Simulation summary

amorphous HfO2 with 6.7×10¹⁴ OH/cm², reaction Hf(NEtMe)4 → HfC12H32N4(H)* (in which the surface's O-H bond parts, with what it took from the surface in brackets; Hf(NEtMe)4 = tetrakis(ethylmethylamido)hafnium), 1.19 nm² cell by rev-vdW-DF2//r²SCAN+rVV10 (remark: r2SCAN+rVV10 missed its lab check on barriers; crowded by its periodic images; includes a rearrangement of the surface; one patch of a glass that a learned potential made) -> surface reaction barrier starting from the adsorbed state 0.57 eV
amorphous SiO2 with 4.1×10¹⁴ OH/cm², reaction [C4H10O2Si]H* + Ru(EtCp)2 → [C4H10O2Si]Ru(EtCp)* + EtCpH (Ru(EtCp)2 = bis(ethylcyclopentadienyl)ruthenium) at a full inhibitor layer of butyltrihydroxysilane (bound by Si(nBu)(OH)3 + H* → SiC4H11O2* + H2O; 2.8 per nm²), 1.45 nm² cell, gas at 10 Pa by transition-state theory on ωB97M-V//r²SCAN+rVV10 (remark: not checked against measurements; one patch of a glass that a learned potential made; the slab has a lower form; with estimated vibrations) -> log10 of the rate coefficient for desorption of the gaseous product in s⁻¹ at 250 °C 7.6
clean W(110) surface, MoF6 adsorbed on a full inhibitor layer of butylphosphonic acid (bound by BuPO3H2 → PC4H10O3* + ½ H2; 5.4 per nm²), less one molecule per cell,, 1.48 nm² cell, gas at 10 Pa by transition-state theory on optB88-vdW//r²SCAN+rVV10 (remark: not checked against measurements; the reference layer relaxed to a lower form; with estimated vibrations) -> log10 of the equilibrium fractional coverage of the molecular (non-dissociated) precursor state at 400 °C, ignoring its reactions 0.0
clean Ru(0001) surface, reaction SiC2H5Cl2* → SiCH3Cl* + CH2* + Cl* at a full inhibitor layer of dichlorodimethylsilane (bound by SiMe2Cl2 → SiC2H5Cl2* + ½ H2; 2.5 per nm²), 1.57 nm² cell by optB88-vdW//r²SCAN+rVV10 (remark: r2SCAN+rVV10 missed its lab check on layers' densities and losses; other bonds change too; some of the layer's molecules broke further as it was packed; the products may lie far above their lowest places) -> ΔE_r (products adsorbed on the surface) -1.09 eV
bare (100) face of TiN, reaction [C2H3O2]* + Ru(C6H6)(chd) → [C2H3O2]Ru(C6H6)* + chd (Ru(C6H6)(chd) = (benzene)(1,3-cyclohexadiene)ruthenium) at a full inhibitor layer of acetic acid (bound by AcOH → C2H3O2* + ½ H2; 5.6 per nm²), 1.78 nm² cell, gas at 10 Pa by transition-state theory on r²SCAN+rVV10 (remark: not checked against measurements; a spectator ligand has slipped on or left its metal; with estimated vibrations) -> log10 A (s⁻¹) for desorption of the gaseous product at 250 °C 17.6, log10 of the rate coefficient for desorption of the gaseous product in s⁻¹ at 250 °C 12.7